r²SCAN run on Mn₂AsTe (P6̄m2) finished: closest Mn–As contact distance = 2.66 Å, closest Mn–Te contact distance = 2.85 Å
r²SCAN run on HfFe3P2 (C2/m) finished: closest Fe–P contact distance = 2.11 Å, closest Hf–P contact distance = 2.76 Å
r²SCAN+rVV10 run on K₂TlLaBr₆ (potassium thallium lanthanum bromide) (R3) finished: closest La–Br contact distance = 2.94 Å, closest K–Br contact distance = 3.21 Å, closest Tl–Br contact distance = 3.21 Å
r²SCAN run on PdSe₂S₂ (P1̄) finished: nearest-neighbour spacing d(S–S) = 1.99 Å, nearest-neighbour spacing d(Se–Se) = 2.33 Å, closest Pd–S contact distance = 2.39 Å
r²SCAN+rVV10 run on Ba₂CdP₂ (barium cadmium phosphide) (Cmc2₁) finished: closest Cd–P contact distance = 2.66 Å, closest Ba–P contact distance = 3.11 Å
r²SCAN run on Ta-Co-Ru-Al compound TaCoRuAl (F4̄3m) finished: closest Co–Al contact distance = 2.62 Å, closest Ta–Co contact distance = 2.62 Å, closest Ta–Ru contact distance = 2.62 Å
r²SCAN run on Np-Cd compound NpCd₁₁ (Pm3̄m) finished: nearest-neighbour spacing d(Cd–Cd) = 2.88 Å, closest Np–Cd contact distance = 3.50 Å
r²SCAN run on CrThN₂ (chromium thorium nitride) (P4/mmm) finished: closest Cr–N contact distance = 1.97 Å, closest Th–N contact distance = 2.60 Å
r²SCAN+rVV10 run on Cs₂NaAmCl₆ elpasolite finished: closest Am–Cl contact distance = 2.69 Å, closest Na–Cl contact distance = 2.70 Å, closest Cs–Cl contact distance = 3.81 Å
r²SCAN+rVV10 run on Gd₆RhCl₁₀ (gadolinium rhodium chloride) (P1̄) finished: closest Gd–Rh contact distance = 2.63 Å, closest Gd–Cl contact distance = 2.67 Å
r²SCAN run on Mg-Pt-Bi compound Mg₃Pt₁₂Bi (P4/mmm) finished: closest Mg–Pt contact distance = 2.76 Å, nearest-neighbour spacing d(Pt–Pt) = 2.76 Å, closest Pt–Bi contact distance = 2.80 Å
r²SCAN run on IrPd₃B₂ (iridium palladium boride) (C2/m) finished: closest Ir–B contact distance = 2.05 Å, closest Pd–B contact distance = 2.17 Å